First-principles data

PET-OMat-S (machine-learned potential) run on Zn5S2Te3 [#119], (100) surface plane, 8.2 Å thick film finished: surface energy = 0.24 J/m2
HISS run on SrCaAuAg, (110) film, about 8 Å thick finished: calculated band gap = 0.00 eV
r2SCAN run on In3AlO6 [#187], (11-20) surface plane, 5.1 Å thick film finished: surface energy = 1.28 J/m2
r2SCAN run on La2Ir4GeSi3 [P-4m2] finished: density of states within about 0.4 eV of the Fermi level = 0.478 states/eV per atom